DFT results

When Sn incorporated on the Si sublattice in orthorhombic MgScAu2Si2 (space group Amm2, orthorhombic) (1 in 8) is calculated with mBEEF (remark: doubtful: it includes the strain energy of another functional's geometry), the energy of substitution is 0.29 eV.

We ran PBEsol on Hf incorporated on the Ca sublattice (site 1 of 3) in monoclinic Ca6Si2O (space group P2_1/c, monoclinic) (1 in 24) (remark: doubtful) and found that its energy of substitution is 1.64 eV.

When Ag substituting for Pd in L12 PdCu3 (space group Pm-3m) (1 in 8) is calculated with PBEsol, the energy of substitution is 0.55 eV.

We ran WC on P incorporated on the Te sublattice in orthorhombic InTeS (space group Cmcm, orthorhombic) (1 in 12) (remark: doubtful: it includes the strain energy of another functional's geometry) and found that its energy of substitution is 0.39 eV.